Computed values

Q: What does HSE06 give for the (101) surface of TaNb9 [P4/mmm] (12.8 Å film) (remark: doubtful: it includes the strain energy of another functional's geometry)?
A: The surface energy is 2.45 J/m².

Task: estimate the PET-OMAD-S (machine-learned potential) result for Cd4ZnHgTe6 [P1, triclinic].
Answer: bulk modulus 41 GPa

Task: estimate the PBEsol result for CrMoAg6S8 [Amm2, orthorhombic].
Answer: formation energy -0.22 eV per atom

Q: What does HSE06 give for the (101) surface of iridium dioxide (IrO2) [P42/mnm, tetragonal] (10.3 Å thick layer) (remark: doubtful: it includes the strain energy of another functional's geometry)?
A: The surface energy is 1.96 J/m².

Task: estimate the MEAM (force field) result for the (110) Fe4Pt5 surface [I4/mmm, tetragonal] (22.7 Å thick layer).
Answer: surface energy 2.49 J/m²

Task: estimate the HISS result for the (100) AgZnVO4 surface [I-4, tetragonal] (12.6 Å thick layer).
Answer: electron affinity 4.03 eV

Q: What does LDA give for a (100) film of HfTa2Al2 (about 11 Å thick (on the ordered crystal's own axes), with In for the outermost Al)?
A: The work function is 4.56 eV.

Task: estimate the r2SCAN result for As replacing S (next to 2 S) in NaTlS3 [Cm, monoclinic] (1 in every 18 substituted).
Answer: net spin moment of the cell 1 μB and largest spin moment on one atom 0.247 μB

Task: estimate the PBEsol result for Br substituting for Te (5-fold site) in Sc4Te4Se [C2/m] (1 in 12).
Answer: substitution energy -0.19 eV

Task: estimate the HSE06 result for CePd2Al7In [Cm, monoclinic].
Answer: net magnetic moment 0.09 μB per atom

Q: What does r2SCAN give for a neutral missing In atom (next to 4 Ag, 4 In and 4 Sn) in AgIn2Sn2 [I4mm, tetragonal] (25-atom simulation cell)?
A: The mean outward shift of the defect site's first shell of neighbours is -0.090 Å and the largest shift of a host atom is 0.228 Å.

Task: estimate the HSE06+SOC result for N replacing O in Fr2VOF5 [I4mm, tetragonal] (1 in every 4 substituted).
Answer: calculated gap between filled and empty levels 2.098 eV, net spin moment of the cell 0.997 μB, largest spin moment on one atom 0.883 μB and largest orbital moment on one atom, in size 0.048 μB